First-principles data

1L MoTe₂/TaC(100); r²SCAN+rVV10 with HSE06 band edges (remark: this method failed a lab check: a barrier's change between two contacts, against spectra); n-type SBH: 0.258 eV; p-type SBH: 1.118 eV
monolayer MoSSe (S side down) on Pd(110); r²SCAN+rVV10 with HSE06 band edges (remark: this method failed a lab check: a barrier's change between two contacts, against spectra); n-type SBH: 0.781 eV; p-type SBH: 1.166 eV
PtCoO₂/β-Ga₂O₃(001) interface; r²SCAN with HSE06 band edges (remark: this method failed its lab check); n-type SBH: 1.43 eV; p-type SBH: 2.76 eV
Fd-3m MgCu2(110) on R-3m KDyS2(10-14); r²SCAN+rVV10 with HSE06 band edges (remark: this method failed a lab check: a barrier's change between two metals on one substrate; 4f levels left out); n-type SBH: 0.61 eV; p-type SBH: 2.55 eV